Simulation summary

## Ga2O3 with an amorphous structure, Ga atom (bonded to 4 O at 1.81 to 1.94 Å), sample 7, generated by quenching, no defect introduced
LAK on r2SCAN geometries results
remark: such values missed their lab check; a learned potential made the glass
⁷¹Ga quadrupole coupling constant (C_Q): 14.7 MHz

## HfZrO4 (space group Pc, No. 7), Y_Hf–Sr_Hf, polar orthorhombic phase, Hf and Zr in alternate (001) planes, charge 0, spin 1/2, about C1 symmetry, nucleus: Zr with 7 O at 2.06 to 2.23 Å, 2.13 Å from the atom with the most spin
DD-PBE0 on HSE06 geometries results
remark: a lower, rearranged state exists; the isotropic part lacks core polarization
Zr-91 spin-dipolar hyperfine constant A_dip (A∥ = A_iso + 2A_dip): -0.45 MHz

## O vacancy with added 2 H near the interface of La-doped HfO2/SiO2 on Si(001), first SiO2/HfO2 interface (no. 2), 0.2 Å into the amorphous HfO2
HSE06 results
remark: one site in one model; not checked against measurements
E_b relative to 2 free H atoms (positive if bound), at fixed charge q = +1: 4.40 eV
E_b relative to 2 free H atoms (positive if bound), at fixed charge q = 0: 5.32 eV

## substrate-free ZrO2 film with a thickness of 8 cation layers, cut parallel to the (011) plane of the polar Pca21 crystal, polar c axis, 38 Å² surface cell with 3 H2O adsorbed per face and 1 H⁺ moved from the P+ face to the P− face
PBEsol on r2SCAN+rVV10 geometries results
remark: not checked against measurements; the bare film is only metastable
energy change per cell on H2O uptake, relative to the bare film (negative if favourable): -8.588 eV

## reaction Ru(cymene)(chd)* → Ru(cymene)* + chd* on Ru(10-11), chd: 1,3-cyclohexadiene, cymene: p-cymene
rev-vdW-DF2 results
remark: this method puts whole depositions too far uphill
reaction energy at infinite separation of the adsorbed species: -3.32 eV

## gaseous Ga((CH3)3CNH)(CH3)2
ωB97X-D3(BJ) results
permanent electric dipole moment (μ): 0.28 D

## C dangling bond with three Si back-bonds and added SH near the SiO2 interface on the polar faces of 4H-SiC, distance from interface 2 1.0 Å, within 4H-SiC, (000-1) C-face in contact with SiO2
HISS results
remark: one site in one model; the site was built around H, so may be tight; a lower structure may be missing; its depth differs with its charge; not checked against measurements
E_bind (>0 = bound) relative to free SH•, charge 0 before and after: 0.91 eV
binding energy (positive if bound) relative to a free SH radical (Fermi level at mid-gap of 4H-SiC): 0.91 eV
binding energy (positive if bound) relative to a free SH radical (Fermi level at the CBM of 4H-SiC): -0.57 eV

## Cu(CF3C(O)CC(CF3)O)(hfac) adsorbed on Al/Cu-terminated η2-CuAl(001) (axes b < c < a), hfac: hexafluoroacetylacetonate
rev-vdW-DF2 results
remark: some starts fell apart, so it may be short-lived
length of the longest C-C bond within the adsorbed species: 1.55 Å
maximum C-F bond length within the adsorbate: 1.40 Å

## H2O2* → OOH* + H* on Rh(111) at an hfac precoverage of 1.3 nm⁻², 1.57 nm² cell, hfac: hexafluoroacetylacetonate
harmonic transition-state theory on optB88-vdW//rev-vdW-DF2 results
remark: the same calculation in rev-vdW-DF2 missed its lab check on clean surfaces' barriers; any barrier to entering the layer is left out; only an estimate, as no saddle converged; may be too fast, as any rise to the separated fragments isn't counted; a reactant or product has no intact minimum
log10 of the reactive sticking coefficient at 300 °C, neglecting site blocking by the layer: -2.1

## Al(CH3)3* → Al(CH3)2* + CH3* over Mo(110) precovered with acetylacetonate at 2.3 nm⁻², 1.75 nm² cell, acac: acetylacetonate
harmonic transition-state theory on RPBE//rev-vdW-DF2 results
remark: the layer has a lower arrangement that the search missed; may be too fast, as any rise to the separated fragments isn't counted
log10 of the reactive sticking coefficient at 300 °C, neglecting site blocking by the layer: -16.7

## uncovered (111) face of iridium, band of the symmetric Ir-O stretch of O bonded to three Ir (one mode per cell) at the reacting site after the step MoO2Cl2 → MoOCl2* + O*, 1.0 nm² surface cell
rev-vdW-DF2 results
remark: the product may have lower forms
average length of the stretching bonds: 2.060 Å

## Si2N2O (space group Cmc2_1, No. 36), point defect Cr_Si, N↑ − N↓ equivalent to 1 μB at q = +1 and 2 μB at q = 0
r2SCAN results
remark: this method missed its lab check
charge-state transition level (+/0) referenced to the VBM: 0.59 eV
donor ionization energy (+/0): 5.04 eV

## rock-salt ZrN (space group Fm-3m), Sn on Zr's site next to a vacancy of Zr, in the lowest form on its migration path
PBEsol results
remark: a rival form or path lies close; not checked against measurements
defect relaxation volume: -0.8 Å^3

## gas-phase ion-pair formation e⁻ + BCl2(hfac) → BCl(hfac)⁺ + Cl⁻ + e⁻, hfac: hexafluoroacetylacetonato
r2SCAN-D4//ωB97X-D3(BJ) results
remark: not checked against measurements
thermodynamic threshold energy at 0 K: 6.98 eV

## amorphous In-Ga-Zn oxide (In:Ga:Zn = 1:1:2), Zn atom (bonded to 4 O; 2.62 Å from the defect) at interstitial H (charge -1; as H on metal; nearest metals Zn at 1.6 Å, Zn at 1.9 Å, Ga at 2.5 Å, Zn at 2.6 Å and Ga at 3.0 Å)
HSE06 on r2SCAN geometries results
remark: such values missed their lab check; a learned potential made the glass; usually not the lowest form at this charge
⁶⁷Zn quadrupole coupling constant (C_Q): 24.9 MHz

## the reaction CHC(C)CHCHC* → CHCCHCHC* + C* on Al-terminated Ni2Al3(10-11)
harmonic transition-state theory on rev-vdW-DF2 results
remark: this method missed its lab check on barriers
log10(k_f/s⁻¹) at 200 °C: 2.3
log10(k_f/s⁻¹) at 300 °C: 4.2
log10(k_f/s⁻¹) at 400 °C: 5.5
log10 of the reverse rate constant in s⁻¹ at 300 °C, per site at unit coverages: -3.1

## RuSi (space group Pm-3m), in shear on (110) along [1-10], other stresses relaxed
PBEsol results
remark: past the first instability in r2SCAN
Cauchy shear stress at 12.2% shear strain: 19.7 GPa
Cauchy shear stress at 14% shear strain: 20.4 GPa
Cauchy shear stress at 15% shear strain: 20.3 GPa
Cauchy shear stress at 17.5% shear strain: 19.8 GPa

## gas-phase reaction Zn(C2H5)2 → Zn(C2H5) + C2H5
a collision-limit estimate on ωB97M-V//PBE0-D3(BJ) with Lindemann falloff results
remark: not checked against measurements
log10 of an upper bound on the rate constant in s⁻¹ at 300 °C, in 100 Pa of N2: -5.6

## cubic CaF2, Y_Ca–O_F, charge 0, atom: Ca with 1 O at 2.30 Å and 7 F at 2.36 to 2.43 Å, 2.3 Å from the defect
PBEsol ΔSCF on r2SCAN geometries results
remark: such values missed their lab check, which had only other elements
Ca 2p BE shift vs. pristine crystal: -0.59 eV

## amorphous-phase HfSiO4, reaction Si-O + CH3OH → Si-OCH3 + H-O of one molecule with one Si-O bond, one site chosen for a low-lying TS, bond length 1.6 Å, attacked Si neighbors: 4 O, leaving O neighbors: 1 Si + 1 Hf, Si–O–Hf angle: 151°
r2SCAN on r2SCAN+rVV10 geometries results
remark: barely checked against measurements; a learned potential made the glass; probably about 0.2 eV too low, to judge by coupled cluster on molecules; the search is unsure in glasses with a metal; the attacked bond doesn't fully break
E_TS (vs. free gas + empty glass): 0.75 eV

## HfO2(-111) (monoclinic, clean surface), band of the antisymmetric C-H stretch of CH3 bonded to Si (5 modes per cell) at the reacting site after the step SiMe3Cl → SiMe3* + Cl*, 1.3 nm² surface cell
r2SCAN+rVV10 results
remark: the product may have lower forms
average length of the stretching bonds: 1.094 Å
Cartesian interatomic force constant along the bond: 30.0 eV/Å²

## amorphous In-Zn-O with In:Zn = 1:1, O atom (bonded to 2 In and 2 Zn; 3.12 Å from the defect) at an O vacancy (charge 0; the missing O was bonded to 2 In and 2 Zn; nearest metals In at 1.7 Å, In at 2.0 Å, Zn at 2.1 Å, Zn at 2.5 Å and In at 3.6 Å)
r2SCAN results
remark: such values missed their lab check; a learned potential made the glass
¹⁷O NMR quadrupolar coupling parameter C_Q: 1.95 MHz
η_Q: 0.22

## Pd2Si (space group P-62m, No. 189), vacancy-assisted In migration, Pd-site species + V_Pd pair, chemical-potential range cut off by elemental precipitation or spontaneous vacancies, stability against other compounds not imposed
optB86b-vdW on r2SCAN geometries results
remark: the same calculation in r2SCAN missed its lab check; diffusion in real samples may be far faster
diffusion activation energy at the equilibrium vacancy concentration under Pd-rich conditions: 2.68 eV
diffusion activation energy at the equilibrium vacancy concentration under Si-rich conditions: 1.67 eV

## reaction SiH3Cl* → SiH3* + Cl* on Si-terminated tetragonal MoSi2(112) precovered with 1.8 C6H6 per nm², supercell area of 1.65 nm²
harmonic transition-state theory on rev-vdW-DF2 results
remark: this method missed its lab check on clean surfaces' barriers; an adsorbed state may be short-lived
log10 of the reverse rate constant in s⁻¹ at 300 °C, per site at unit coverages: -0.3